Calculated properties

DFT-r2SCAN run on stannite Cu2MnSnS4 [I-42m] (remark: may be too low, without LO-TO splitting) finished: highest phonon frequency = 351 cm-1
r2SCAN+rVV10 run on Mn2CrSe6 [No. 12] finished: highest phonon frequency = 292 cm-1, mean phonon frequency = 166 cm-1, Debye temperature of the mean phonon frequency = 318 K, widest phonon gap = 27 cm-1, zero point energy = 30.8 meV/atom, isochoric specific heat at 298 K = 0.332 J/(g K)